Calculated properties

| Compound | Symmetry | System | Method | E_vac − EF [eV] |
|---|---|---|---|---|
| Sc₅AsS₄ (011) surface | Immm, No. 71 | terminated by half a plane of Sc, with S, Sc, S, Sc and As beneath | r²SCAN | 2.4 |
| Mn₇ZnN₂ (001) surface | P4/mmm, No. 123 | Mn₂N-terminated, with 2 Mn beneath | r²SCAN | 3.6 |
| ZrMnGe (001) surface | Pnma, No. 62 | Mn-terminated, with Mn beneath | r²SCAN | 3.9 |
| Sc₃C₄ (101) surface | P4/mnc, No. 128 | ScC-terminated, with C (out of ScC) and C beneath | r²SCAN | 2.9 |
| CuMnFeS₄ (100) surface | P4₁22, No. 91 | Cu₂MnFeS₄-terminated, with 2 S and 2 Fe beneath | r²SCAN | 5.7 |
| La₅Cu₅O₁₃ (100) surface | P4/m, No. 83 | O-terminated, with La beneath | r²SCAN | 3.8 |
| Mn3GaN | Pm-3m | (111) surface, ending in Mn3Ga over N | r²SCAN | 4.4 |
| CaSc₃Rh₄ (101̄1) surface | R3̄m, No. 166 | terminated by half a plane of Ca, with Rh beneath | r²SCAN | 3.0 |